Relaxed structures from a DFT study of V on Ru's site at the basal ⟨a⟩ edge dislocation in Ru (P63/mmc)

They can include metastable forms and reference structures, such as a clean host or a free molecule. Learned potentials proposed many of the starting structures, and made any amorphous part.

The defect in the dipole's cell (Ru743V), relaxed in PBEsol with the first 502 atoms held:
744
Lattice="41.8698 0 0 0.0729 25.5336 2.3305 0 0 9.3219" pbc="T T T"
Ru 9.901 5.577 0.554
Ru 4.471 1.298 0.74
Ru 15.733 1.311 0.733
Ru 7.262 1.406 0.698
Ru 10.095 1.443 0.69
Ru 12.938 1.419 0.696
Ru 4.173 5.471 0.749
Ru 16.022 5.474 0.738
Ru 7.103 5.578 0.681
Ru 13.245 5.621 0.669
Ru 35.215 0.752 0.82
Ru 37.989 0.869 0.803
Ru 21.319 1.009 0.784
Ru 40.768 1.008 0.784
Ru 1.676 1.15 0.764
Ru 18.534 1.159 0.763
Ru 29.698 4.915 0.788
Ru 32.416 4.92 0.789
Ru 26.981 4.971 0.786
Ru 35.134 4.976 0.785
Ru 24.264 5.072 0.781
Ru 37.849 5.077 0.781
Ru 21.541 5.201 0.775
Ru 40.57 5.202 0.775
Ru 1.43 5.335 0.768
Ru 18.815 5.339 0.767
Ru 8.628 3.496 1.405
Ru 11.547 3.532 1.365
Ru 0.19 3.17 1.537
Ru 20.036 3.173 1.536
Ru 2.963 3.311 1.514
Ru 17.249 3.324 1.504
Ru 5.788 3.47 1.456
Ru 14.428 3.473 1.461
Ru 31.063 7.032 1.546
Ru 25.691 7.139 1.548
Ru 28.376 7.061 1.546
Ru 33.751 7.065 1.547
Ru 36.436 7.144 1.549
Ru 38.963 11.541 1.546
Ru 31.051 2.791 1.58
Ru 33.801 2.825 1.576
Ru 25.554 2.906 1.566
Ru 36.548 2.911 1.566
Ru 22.799 3.031 1.552
Ru 39.3 3.033 1.553
Ru 23.013 7.254 1.551
Ru 39.115 7.257 1.551
Ru 20.35 7.39 1.56
Ru 41.782 7.389 1.557
Ru 2.553 7.53 1.575
Ru 17.712 7.539 1.58
Ru 5.15 7.698 1.622
Ru 15.136 7.723 1.636
Ru 41.578 11.687 1.561
Ru 2.316 11.837 1.58
Ru 17.971 11.848 1.583
Ru 4.92 11.984 1.602
Ru 15.368 11.998 1.605
Ru 7.533 12.089 1.621
Ru 10.146 12.115 1.636
Ru 12.755 12.094 1.623
Ru 41.43 16 1.55
Ru 2.19 16.139 1.56
Ru 4.835 16.262 1.568
Ru 7.493 16.35 1.574
Ru 15.468 16.273 1.569
Ru 10.153 16.38 1.577
Ru 12.812 16.356 1.575
Ru 7.663 7.888 1.708
Ru 12.62 7.874 1.74
Ru 10.159 7.818 1.769
Ru 11.422 5.6 2.842
Ru 8.68 5.588 2.918
Ru 8.665 1.425 3.028
Ru 11.523 1.447 3.008
Ru 14.332 1.374 3.049
Ru 5.598 5.536 3.048
Ru 36.601 0.806 3.144
Ru 39.378 0.937 3.123
Ru 0.287 1.079 3.105
Ru 19.927 1.083 3.104
Ru 3.072 1.224 3.084
Ru 17.135 1.235 3.081
Ru 5.876 1.366 3.051
Ru 28.34 4.937 3.118
Ru 31.057 4.91 3.119
Ru 33.775 4.941 3.117
Ru 25.622 5.018 3.114
Ru 36.492 5.023 3.114
Ru 22.904 5.135 3.109
Ru 39.209 5.138 3.109
Ru 0.062 5.268 3.103
Ru 20.179 5.269 3.102
Ru 2.804 5.402 3.094
Ru 17.424 5.408 3.087
Ru 14.637 5.551 3.055
Ru 36.386 9.271 3.089
Ru 39.031 9.393 3.096
Ru 20.483 9.535 3.108
Ru 41.662 9.532 3.106
Ru 2.405 9.682 3.123
Ru 17.877 9.694 3.126
Ru 38.906 13.695 3.076
Ru 41.514 13.845 3.095
Ru 2.259 13.991 3.11
Ru 18.035 14.002 3.112
Ru 4.883 14.128 3.126
Ru 15.413 14.139 3.127
Ru 7.516 14.218 3.138
Ru 12.781 14.225 3.141
Ru 10.149 14.255 3.145
Ru 41.309 18.143 3.099
Ru 2.106 18.274 3.105
Ru 4.784 18.389 3.108
Ru 15.529 18.399 3.109
Ru 7.47 18.469 3.11
Ru 10.157 18.503 3.111
Ru 12.845 18.476 3.11
Ru 38.25 22.219 3.148
Ru 41.029 22.362 3.119
Ru 1.918 22.499 3.104
Ru 18.419 22.509 3.104
Ru 4.67 22.621 3.091
Ru 15.664 22.633 3.09
Ru 7.418 22.709 3.08
Ru 10.166 22.745 3.076
Ru 12.916 22.717 3.08
Ru 4.992 9.849 3.151
Ru 15.295 9.866 3.158
Ru 7.577 9.971 3.202
Ru 10.145 9.992 3.228
Ru 12.716 9.982 3.209
Ru 10.095 3.496 3.707
Ru 12.965 3.523 3.729
Ru 4.374 3.387 3.818
Ru 15.847 3.402 3.819
Ru 7.219 3.535 3.766
Ru 6.004 24.78 3.836
Ru 14.339 24.794 3.835
Ru 8.776 24.852 3.818
Ru 11.563 24.857 3.816
Ru 29.679 2.797 3.911
Ru 32.426 2.8 3.909
Ru 26.929 2.857 3.902
Ru 35.174 2.863 3.902
Ru 24.178 2.965 3.89
Ru 37.924 2.969 3.89
Ru 21.42 3.101 3.875
Ru 40.679 3.101 3.876
Ru 1.574 3.241 3.858
Ru 18.645 3.248 3.851
Ru 29.719 7.038 3.877
Ru 32.407 7.041 3.877
Ru 27.032 7.095 3.877
Ru 35.094 7.098 3.878
Ru 24.351 7.192 3.88
Ru 37.776 7.198 3.88
Ru 21.679 7.32 3.885
Ru 40.451 7.322 3.884
Ru 1.236 7.458 3.894
Ru 19.028 7.463 3.896
Ru 3.858 7.61 3.922
Ru 16.419 7.627 3.931
Ru 37.652 11.47 3.869
Ru 40.271 11.614 3.884
Ru 1.012 11.762 3.901
Ru 19.273 11.769 3.903
Ru 3.618 11.914 3.922
Ru 16.671 11.926 3.925
Ru 6.225 12.043 3.942
Ru 14.065 12.057 3.946
Ru 40.121 15.926 3.873
Ru 0.873 16.07 3.886
Ru 3.511 16.205 3.895
Ru 16.792 16.215 3.895
Ru 6.163 16.311 3.901
Ru 14.141 16.321 3.902
Ru 8.823 16.374 3.906
Ru 11.482 16.376 3.906
Ru 39.795 20.197 3.889
Ru 0.649 20.329 3.881
Ru 3.369 20.455 3.876
Ru 16.955 20.466 3.876
Ru 6.086 20.557 3.871
Ru 8.803 20.618 3.868
Ru 11.521 20.618 3.868
Ru 14.239 20.567 3.871
Ru 39.541 24.381 3.892
Ru 0.451 24.524 3.873
Ru 19.899 24.53 3.872
Ru 3.228 24.663 3.855
Ru 17.116 24.674 3.852
Ru 6.408 7.809 3.983
Ru 13.884 7.835 4.021
Ru 8.841 12.116 3.961
Ru 11.449 12.112 3.962
Ru 8.9 7.882 4.086
Ru 11.399 7.853 4.086
Ru 10.269 5.571 5.209
Ru 13.051 5.58 5.301
Ru 21.319 1.009 5.445
Ru 40.768 1.008 5.445
Ru 1.677 1.151 5.426
Ru 18.533 1.158 5.423
Ru 4.471 1.296 5.399
Ru 15.732 1.314 5.398
Ru 7.263 1.408 5.362
Ru 10.099 1.441 5.35
Ru 12.938 1.415 5.354
Ru 29.699 4.918 5.45
Ru 32.417 4.917 5.449
Ru 26.981 4.971 5.446
Ru 35.133 4.976 5.447
Ru 24.264 5.072 5.442
Ru 37.85 5.078 5.442
Ru 21.542 5.2 5.436
Ru 40.57 5.203 5.437
Ru 1.424 5.335 5.429
Ru 18.805 5.34 5.428
Ru 4.2 5.466 5.408
Ru 16.055 5.485 5.403
Ru 6.974 5.611 5.356
Ru 35.058 9.222 5.416
Ru 37.711 9.328 5.423
Ru 21.794 9.461 5.431
Ru 40.349 9.462 5.431
Ru 1.101 9.605 5.444
Ru 19.177 9.613 5.447
Ru 40.21 13.77 5.416
Ru 0.951 13.918 5.433
Ru 3.57 14.062 5.449
Ru 39.986 18.074 5.423
Ru 0.77 18.21 5.434
Ru 3.444 18.335 5.437
Ru 16.87 18.346 5.438
Ru 6.126 18.435 5.439
Ru 14.188 18.442 5.44
Ru 8.813 18.493 5.441
Ru 11.502 18.498 5.441
Ru 0.54 22.431 5.442
Ru 3.295 22.563 5.428
Ru 17.041 22.574 5.428
Ru 6.044 22.671 5.416
Ru 8.793 22.734 5.408
Ru 11.54 22.739 5.406
Ru 14.29 22.681 5.415
Ru 35.215 0.753 5.481
Ru 37.99 0.869 5.463
Ru 3.703 9.761 5.466
Ru 16.585 9.782 5.469
Ru 6.28 9.925 5.505
Ru 14.003 9.938 5.516
Ru 16.725 14.076 5.45
Ru 6.198 14.183 5.463
Ru 8.833 14.246 5.474
Ru 14.098 14.19 5.466
Ru 11.465 14.251 5.474
Ru 39.644 22.291 5.46
Ru 8.864 9.995 5.552
Ru 11.425 9.997 5.553
Ru 8.654 3.524 6.037
Ru 5.778 3.46 6.131
Ru 11.563 3.492 6.06
Ru 14.411 3.491 6.104
Ru 10.173 24.868 6.145
Ru 31.052 2.791 6.241
Ru 33.8 2.825 6.238
Ru 25.555 2.905 6.227
Ru 36.549 2.911 6.227
Ru 22.8 3.03 6.213
Ru 39.301 3.033 6.214
Ru 0.189 3.17 6.199
Ru 20.034 3.174 6.195
Ru 2.968 3.313 6.171
Ru 17.253 3.323 6.17
Ru 31.063 7.032 6.207
Ru 25.691 7.139 6.209
Ru 28.375 7.061 6.207
Ru 33.75 7.065 6.208
Ru 36.436 7.144 6.209
Ru 23.013 7.254 6.212
Ru 39.115 7.258 6.212
Ru 20.35 7.39 6.219
Ru 41.782 7.389 6.219
Ru 2.556 7.528 6.234
Ru 17.717 7.541 6.242
Ru 38.963 11.541 6.207
Ru 41.578 11.687 6.222
Ru 2.316 11.837 6.241
Ru 17.971 11.849 6.244
Ru 41.43 15.999 6.211
Ru 2.19 16.139 6.221
Ru 4.835 16.262 6.229
Ru 7.493 16.349 6.235
Ru 15.468 16.273 6.23
Ru 10.152 16.38 6.238
Ru 12.812 16.356 6.235
Ru 41.158 20.264 6.215
Ru 2.01 20.394 6.209
Ru 4.727 20.509 6.204
Ru 15.597 20.52 6.204
Ru 7.445 20.594 6.2
Ru 10.162 20.626 6.198
Ru 12.879 20.6 6.2
Ru 38.146 24.308 6.234
Ru 40.931 24.453 6.213
Ru 1.84 24.595 6.194
Ru 18.507 24.604 6.193
Ru 4.617 24.726 6.174
Ru 15.727 24.736 6.174
Ru 7.388 24.823 6.159
Ru 12.949 24.831 6.153
Ru 5.148 7.696 6.282
Ru 15.139 7.734 6.302
Ru 4.92 11.984 6.263
Ru 15.369 11.998 6.266
Ru 7.533 12.088 6.28
Ru 10.145 12.115 6.297
Ru 12.755 12.094 6.286
Ru 10.139 7.82 6.431
Ru 7.669 7.877 6.381
Ru 12.633 7.89 6.387
Ru 8.727 5.606 7.514
Ru 11.46 5.591 7.553
Ru 3.073 1.223 7.745
Ru 17.135 1.237 7.741
Ru 5.872 1.363 7.715
Ru 8.673 1.441 7.674
Ru 11.529 1.432 7.689
Ru 14.325 1.382 7.705
Ru 5.578 5.539 7.727
Ru 14.614 5.551 7.693
Ru 38.906 13.695 7.737
Ru 7.418 22.709 7.742
Ru 10.167 22.744 7.737
Ru 12.915 22.716 7.74
Ru 36.601 0.808 7.803
Ru 39.378 0.937 7.785
Ru 0.286 1.079 7.766
Ru 19.926 1.083 7.765
Ru 28.34 4.937 7.779
Ru 31.057 4.91 7.78
Ru 33.775 4.941 7.779
Ru 25.622 5.018 7.775
Ru 36.492 5.023 7.775
Ru 22.904 5.135 7.77
Ru 39.209 5.138 7.77
Ru 0.06 5.268 7.764
Ru 20.178 5.269 7.763
Ru 2.807 5.401 7.752
Ru 17.427 5.41 7.752
Ru 36.386 9.271 7.75
Ru 39.031 9.393 7.757
Ru 20.483 9.535 7.768
Ru 41.662 9.532 7.768
Ru 2.405 9.682 7.783
Ru 17.878 9.694 7.788
Ru 4.992 9.846 7.812
Ru 15.296 9.871 7.82
Ru 41.515 13.844 7.756
Ru 2.259 13.991 7.771
Ru 18.035 14.002 7.772
Ru 4.883 14.127 7.786
Ru 15.413 14.14 7.789
Ru 7.516 14.219 7.8
Ru 12.781 14.225 7.801
Ru 10.149 14.255 7.806
Ru 41.309 18.143 7.761
Ru 2.105 18.275 7.767
Ru 4.785 18.389 7.769
Ru 15.53 18.399 7.77
Ru 7.469 18.47 7.771
Ru 10.158 18.503 7.772
Ru 12.845 18.476 7.771
Ru 38.255 22.221 7.804
Ru 41.028 22.362 7.781
Ru 1.919 22.499 7.765
Ru 18.419 22.508 7.765
Ru 4.671 22.622 7.751
Ru 15.664 22.633 7.752
Ru 7.572 9.978 7.861
Ru 10.147 9.992 7.889
Ru 12.711 9.979 7.872
Ru 7.233 3.523 8.403
Ru 10.09 3.501 8.373
Ru 12.978 3.547 8.415
Ru 21.419 3.101 8.536
Ru 40.678 3.101 8.538
Ru 1.576 3.241 8.517
Ru 18.647 3.249 8.515
Ru 4.365 3.387 8.488
Ru 15.836 3.402 8.469
Ru 29.719 7.039 8.538
Ru 32.407 7.04 8.538
Ru 27.032 7.094 8.539
Ru 35.094 7.1 8.539
Ru 24.351 7.193 8.541
Ru 37.776 7.197 8.541
Ru 21.679 7.32 8.545
Ru 40.451 7.322 8.545
Ru 37.652 11.469 8.53
Ru 40.271 11.614 8.545
Ru 40.12 15.926 8.534
Ru 0.873 16.071 8.547
Ru 39.789 20.197 8.549
Ru 0.649 20.33 8.542
Ru 3.37 20.455 8.537
Ru 16.956 20.466 8.537
Ru 6.086 20.557 8.532
Ru 8.803 20.615 8.529
Ru 11.521 20.622 8.529
Ru 14.238 20.566 8.532
Ru 0.45 24.524 8.534
Ru 19.899 24.531 8.533
Ru 3.229 24.663 8.515
Ru 17.116 24.675 8.513
Ru 6.003 24.781 8.498
Ru 8.778 24.85 8.479
Ru 14.338 24.793 8.495
Ru 11.565 24.858 8.479
Ru 29.678 2.797 8.571
Ru 32.425 2.8 8.572
Ru 26.929 2.857 8.563
Ru 35.175 2.863 8.563
Ru 24.178 2.964 8.551
Ru 37.923 2.969 8.551
Ru 1.237 7.458 8.554
Ru 19.03 7.463 8.559
Ru 3.858 7.607 8.583
Ru 16.42 7.631 8.595
Ru 1.012 11.762 8.562
Ru 19.273 11.769 8.564
Ru 3.618 11.912 8.583
Ru 16.671 11.928 8.587
Ru 6.224 12.047 8.604
Ru 8.841 12.112 8.62
Ru 11.449 12.118 8.625
Ru 14.064 12.053 8.607
Ru 3.511 16.204 8.556
Ru 16.792 16.216 8.557
Ru 6.163 16.312 8.562
Ru 14.141 16.32 8.564
Ru 8.823 16.373 8.567
Ru 11.483 16.377 8.567
Ru 39.541 24.382 8.554
Ru 6.411 7.811 8.66
Ru 13.888 7.837 8.66
Ru 8.905 7.877 8.739
Ru 11.405 7.865 8.753
Ru 35.058 9.221 10.077
Ru 37.71 9.328 10.084
Ru 21.794 9.461 10.093
Ru 40.349 9.461 10.092
Ru 1.102 9.605 10.105
Ru 19.177 9.613 10.107
Ru 3.701 9.763 10.126
Ru 16.581 9.779 10.133
Ru 40.21 13.77 10.077
Ru 0.951 13.918 10.094
Ru 3.57 14.063 10.11
Ru 16.725 14.075 10.112
Ru 6.198 14.181 10.124
Ru 8.833 14.248 10.134
Ru 11.465 14.249 10.136
Ru 14.098 14.192 10.126
Ru 39.985 18.074 10.086
Ru 0.77 18.21 10.094
Ru 3.444 18.335 10.098
Ru 16.87 18.346 10.099
Ru 6.126 18.434 10.101
Ru 14.188 18.444 10.101
Ru 8.813 18.495 10.102
Ru 11.502 18.497 10.102
Ru 39.642 22.291 10.123
Ru 0.54 22.431 10.102
Ru 3.295 22.563 10.089
Ru 17.041 22.575 10.089
Ru 6.044 22.671 10.077
Ru 8.793 22.735 10.068
Ru 11.541 22.739 10.069
Ru 14.289 22.68 10.076
Ru 6.283 9.923 10.167
Ru 14.004 9.938 10.177
Ru 8.863 10.001 10.21
Ru 11.424 9.991 10.218
Ru 4.617 24.724 10.837
Ru 15.725 24.739 10.833
Ru 7.392 24.823 10.816
Ru 12.953 24.833 10.817
Ru 10.167 24.869 10.807
Ru 41.159 20.264 10.876
Ru 2.01 20.394 10.87
Ru 4.728 20.509 10.865
Ru 15.597 20.52 10.865
Ru 7.445 20.593 10.861
Ru 10.162 20.626 10.859
Ru 12.88 20.6 10.861
Ru 38.145 24.309 10.896
Ru 40.932 24.453 10.874
Ru 1.84 24.595 10.855
Ru 18.506 24.604 10.854
Ru 26.88 0.744 0.822
Ru 29.655 0.676 0.838
Ru 32.44 0.684 0.838
Ru 24.103 0.864 0.804
Ru 31.066 15.548 1.434
Ru 28.439 11.312 1.518
Ru 31.072 11.286 1.512
Ru 33.706 11.316 1.519
Ru 25.809 11.404 1.53
Ru 36.338 11.407 1.532
Ru 23.186 11.539 1.547
Ru 28.51 15.565 1.474
Ru 33.645 15.557 1.461
Ru 25.933 15.68 1.511
Ru 36.225 15.688 1.506
Ru 23.348 15.847 1.536
Ru 38.815 15.851 1.535
Ru 28.304 2.82 1.577
Ru 20.576 11.691 1.563
Ru 20.74 16.004 1.552
Ru 18.113 16.15 1.562
V 28.597 17.701 2.913
Ru 31.037 17.7 2.886
Ru 33.536 17.664 2.941
Ru 31.075 13.41 3.021
Ru 33.689 13.446 3.039
Ru 28.465 13.45 3.038
Ru 26.133 17.828 3.031
Ru 36.058 17.84 3.036
Ru 25.492 0.8 3.142
Ru 22.712 0.935 3.125
Ru 28.408 9.189 3.082
Ru 31.069 9.155 3.079
Ru 33.728 9.185 3.083
Ru 25.752 9.266 3.087
Ru 23.109 9.389 3.096
Ru 25.853 13.536 3.054
Ru 36.3 13.55 3.056
Ru 23.251 13.691 3.077
Ru 20.647 13.849 3.096
Ru 23.516 18 3.076
Ru 38.664 18.003 3.085
Ru 20.881 18.149 3.101
Ru 18.207 18.285 3.107
Ru 23.966 22.217 3.147
Ru 21.187 22.364 3.123
Ru 28.271 0.705 3.163
Ru 31.045 0.665 3.17
Ru 33.83 0.71 3.158
Ru 26.81 22.041 3.21
Ru 35.443 22.075 3.184
Ru 29.653 22.035 3.254
Ru 32.565 22.006 3.278
Ru 29.756 11.28 3.845
Ru 32.389 11.288 3.845
Ru 29.788 15.529 3.769
Ru 32.352 15.538 3.767
Ru 27.225 15.597 3.808
Ru 34.936 15.612 3.814
Ru 27.123 11.345 3.853
Ru 35.023 11.35 3.855
Ru 24.495 11.461 3.869
Ru 21.88 11.614 3.885
Ru 24.644 15.758 3.851
Ru 37.515 15.773 3.851
Ru 22.048 15.928 3.875
Ru 19.429 16.08 3.887
Ru 25.162 20.054 3.917
Ru 37.019 20.065 3.908
Ru 22.418 20.198 3.892
Ru 19.679 20.338 3.882
Ru 25.488 24.223 3.918
Ru 36.747 24.238 3.919
Ru 22.686 24.381 3.895
Ru 28.161 19.907 4.008
Ru 34.251 19.924 3.962
Ru 28.281 24.119 3.96
Ru 31.117 24.089 3.964
Ru 33.954 24.124 3.953
Ru 30.939 19.953 4.097
Ru 32.303 17.643 5.236
Ru 29.8 17.681 5.218
Ru 27.325 17.678 5.337
Ru 34.803 17.727 5.337
Ru 27.08 9.214 5.417
Ru 29.738 9.159 5.412
Ru 32.399 9.16 5.412
Ru 24.428 9.323 5.423
Ru 29.769 13.413 5.36
Ru 32.378 13.417 5.358
Ru 27.157 13.468 5.38
Ru 34.995 13.492 5.375
Ru 24.551 13.611 5.395
Ru 37.603 13.619 5.396
Ru 21.95 13.77 5.416
Ru 19.341 13.926 5.434
Ru 24.803 17.91 5.396
Ru 37.357 17.923 5.395
Ru 22.194 18.075 5.427
Ru 19.544 18.219 5.434
Ru 19.799 22.438 5.443
Ru 26.881 0.743 5.481
Ru 29.655 0.677 5.499
Ru 32.442 0.682 5.498
Ru 24.103 0.864 5.465
Ru 34.005 22.001 5.547
Ru 25.374 22.134 5.497
Ru 36.845 22.145 5.499
Ru 22.575 22.291 5.466
Ru 28.258 22.007 5.575
Ru 31.125 22.032 5.603
Ru 31.072 15.537 6.094
Ru 28.507 15.554 6.11
Ru 33.64 15.561 6.117
Ru 28.303 2.821 6.237
Ru 28.44 11.314 6.178
Ru 31.073 11.276 6.175
Ru 33.706 11.316 6.18
Ru 25.806 11.398 6.194
Ru 36.338 11.406 6.192
Ru 23.186 11.537 6.208
Ru 20.576 11.692 6.224
Ru 25.924 15.666 6.168
Ru 36.226 15.686 6.168
Ru 23.346 15.844 6.197
Ru 38.815 15.851 6.194
Ru 20.739 16.004 6.213
Ru 18.112 16.15 6.222
Ru 23.797 20.131 6.232
Ru 38.415 20.129 6.224
Ru 21.042 20.27 6.217
Ru 18.316 20.404 6.21
Ru 24.085 24.302 6.236
Ru 21.292 24.455 6.213
Ru 26.592 19.987 6.261
Ru 35.621 19.998 6.269
Ru 29.696 24.083 6.307
Ru 32.552 24.107 6.286
Ru 26.891 24.161 6.267
Ru 35.344 24.168 6.266
Ru 32.566 19.947 6.376
Ru 29.785 19.936 6.462
Ru 31.056 17.708 7.545
Ru 33.554 17.645 7.611
Ru 28.6 17.657 7.588
Ru 28.409 9.18 7.743
Ru 31.068 9.155 7.741
Ru 33.728 9.184 7.744
Ru 25.752 9.266 7.749
Ru 28.465 13.443 7.698
Ru 31.075 13.417 7.685
Ru 33.687 13.445 7.698
Ru 25.852 13.539 7.718
Ru 36.301 13.55 7.716
Ru 23.251 13.691 7.738
Ru 26.088 17.814 7.682
Ru 36.067 17.836 7.698
Ru 23.511 18.001 7.745
Ru 38.666 18.001 7.743
Ru 28.265 0.702 7.821
Ru 31.052 0.667 7.83
Ru 33.826 0.711 7.822
Ru 25.494 0.8 7.806
Ru 22.712 0.935 7.785
Ru 23.109 9.389 7.757
Ru 20.646 13.848 7.757
Ru 20.873 18.149 7.76
Ru 18.208 18.284 7.768
Ru 23.971 22.214 7.815
Ru 21.183 22.366 7.782
Ru 29.673 22 7.95
Ru 32.591 22.035 7.905
Ru 26.794 22.063 7.856
Ru 35.432 22.064 7.86
Ru 29.796 15.538 8.427
Ru 32.356 15.532 8.433
Ru 27.123 11.343 8.515
Ru 29.757 11.286 8.504
Ru 32.388 11.287 8.506
Ru 35.023 11.353 8.516
Ru 24.496 11.464 8.53
Ru 21.88 11.614 8.546
Ru 27.218 15.593 8.472
Ru 34.936 15.612 8.474
Ru 24.642 15.761 8.515
Ru 37.519 15.77 8.515
Ru 22.046 15.927 8.535
Ru 19.428 16.078 8.549
Ru 19.68 20.338 8.544
Ru 27.979 19.913 8.648
Ru 34.114 19.957 8.634
Ru 25.199 20.061 8.58
Ru 37.048 20.061 8.568
Ru 22.407 20.2 8.553
Ru 28.282 24.115 8.62
Ru 31.126 24.09 8.624
Ru 33.955 24.128 8.617
Ru 25.487 24.227 8.582
Ru 36.748 24.235 8.577
Ru 22.685 24.38 8.555
Ru 31.319 19.952 8.757
Ru 29.818 17.674 9.881
Ru 32.308 17.66 9.898
Ru 29.774 13.409 10.019
Ru 32.379 13.426 10.021
Ru 27.157 13.48 10.041
Ru 34.996 13.488 10.037
Ru 27.346 17.698 9.99
Ru 34.804 17.724 9.982
Ru 27.079 9.216 10.077
Ru 29.739 9.158 10.073
Ru 32.398 9.162 10.073
Ru 24.429 9.322 10.084
Ru 24.553 13.614 10.058
Ru 37.603 13.621 10.058
Ru 21.95 13.771 10.078
Ru 19.342 13.926 10.096
Ru 24.808 17.912 10.057
Ru 37.359 17.926 10.058
Ru 22.195 18.077 10.084
Ru 19.544 18.218 10.097
Ru 22.572 22.291 10.124
Ru 19.8 22.438 10.105
Ru 28.239 21.989 10.221
Ru 33.989 22.013 10.232
Ru 25.385 22.138 10.168
Ru 36.855 22.146 10.151
Ru 31.138 22.036 10.258
Ru 26.608 19.985 10.939
Ru 35.638 19.996 10.909
Ru 23.797 20.13 10.889
Ru 38.413 20.13 10.888
Ru 21.043 20.27 10.879
Ru 18.317 20.404 10.871
Ru 29.692 24.103 10.948
Ru 26.894 24.156 10.933
Ru 35.347 24.171 10.924
Ru 24.084 24.303 10.897
Ru 21.292 24.456 10.875
Ru 32.546 24.093 10.964
Ru 32.527 19.935 11.104
Ru 29.784 19.954 11.06
